Calculated properties

* Mo2Ti2CN [Imm2, orthorhombic], ε_biax = +1.6% in the (100) plane: PET-OMat-S (machine-learned potential) elastic strain energy 8.177 meV/atom, direction-averaged in-plane stress σip (positive for tension) 6.461 GPa
* Ta2HfMgO8 [C2, monoclinic], ε_[001] = +1%, uniaxial: GGA-PBE elastic strain energy 1.062 meV/atom, uniaxial stress σ (positive in tension) 3.132 GPa